First-principles data

1. tetragonal AgCaO4Sb (I-4, tetragonal), at the lattice parameters of CaAgAsO4: PBEsol (remark: doubtful) static dielectric constant 9.6